compound, space group, case, functional, result
Ba8Ca2V6O25(11-22) surface, "P3, no. 143", -, r²SCAN, surface energy 0.7 J/m2
PdZrTe2, "R-3m, no. 166", -, r²SCAN, net moment 0.0 μB/atom
Rh2CuGa4, R-3m, (11-20) surface, r²SCAN, surface energy 1.2 J/m2
Na2MgCl4(100) surface, "Fd-3m, no. 227", -, r2SCAN+rVV10, surface energy 0.4 J/m2